{"compound": "a bilayer of boron phosphide on MoSSe (Se-Mo-S from the bottom) midway between AbA Ba and AbA Cb stacking", "system": "sites lettered from the bottom, anions in capitals, strained to a common lattice", "method": "optB86b-vdW", "remark": "not checked against measurements; sensitive to the choice of valence shells", "energy difference from the AbA Ba stacking [meV per unit cell]": -5.09, "vertical distance between the nearest atomic planes of adjacent layers [angstrom]": 3.396}
{"compound": "4H-silicon carbide", "space_group": "#186", "system": "complex of arsenic incorporated on the silicon sublattice and vanadium incorporated on the silicon sublattice, charge-state-specific ground-state geometry", "method": "r2SCAN meta-GGA", "remark": "the pair may not be bound; not checked against measurements", "charge-state transition level (2+/+) referenced to the VBM [eV]": 0.48, "pressure coefficient of the (+2/+1) charge transition level with respect to the valence band edge [meV/GPa]": 8, "pressure coefficient of E_C − ε(+2/+1) [meV/GPa]": -6}